Formula	Symmetry	Theory	Result
Ta$_3$TiC$_3$Si	Cm	PET-OMat-S (machine-learned potential)	E$_{form}$ -0.45 eV atom⁻¹
MgZrNi	P$\bar{6}$2m	DFT-PBEsol	density of states N(E) averaged over approximately E$_F$ ± 0.4 eV 0.880 states/eV per atom